Simulation summary

Task: estimate the r2SCAN+rVV10 result for LaAt₃ (space group Cmcm).
Answer: geometric thickness of one layer (without vdW radii) 5.08 Å, bulk interlayer spacing 7.25 Å and distance of closest approach between atoms of different layers 4.35 Å

Q: What does HSE06 give for tin substituting for bismuth (Sn_Bi) in α-Bi₂Ti₄O₁₁?
A: The trap level Et − Ev (1+/1-) is 2.08 eV and the trap depth Ec − Et (1+/1-) is 1.51 eV.

Task: estimate the r2SCAN result for BaTeO3 (space group P21/m).
Answer: E_above_hull 0.0 meV per atom, E_coh per atom 4.66 eV/atom, theoretical density 5.54 g/cm^3 and formation energy per atom including spin-orbit coupling -2.087 eV/atom

Task: estimate the r2SCAN with HSE06 band edges result for a boron vacancy (V_B) in MgB₉N (space group R3̄m) (site 18h at 0.11 0.89 0.54, in the growth that favours it most).
Answer: E_f(q = -1, EF = E_VBM) 5.19 eV, E_f(q = -2, EF = E_VBM) 7.25 eV and E_f(q = -3, EF = E_VBM) 10.30 eV

Task: estimate the r2SCAN+rVV10 result for the (001) surface of Bi3AsTe3 (space group P21/m) (ending in Te over BiTe).
Answer: specific surface energy 0.25 J m⁻²

Task: estimate the r2SCAN result for a KTlO(100) slab (space group C2/m) (outermost layer K, subsurface Tl).
Answer: shift of the outer K atoms toward the vacuum, relative to the slab midplane -0.04 Å

Task: estimate the r2SCAN+rVV10 with HSE06 band edges result for sulfur substituting for fluorine (S_F) in ZrSnF₆ (space group P2/c) (site 4g at 0.24 0.31 0.42) (remark: further charges may be stable).
Answer: number of unpaired electrons per defect of charge +3 0.00, number of unpaired electrons per defect of charge +1 0.00, number of unpaired electrons per defect of charge 0 1 and number of unpaired electrons per defect of charge -1 0.00

Q: What does r2SCAN+U give for a CsNiF₃(011̄2) slab (space group R3̄m) (outermost layer a half layer of F, subsurface Cs)?
A: The shift of the outer F atoms toward the vacuum, relative to the slab midplane is -0.25 Å.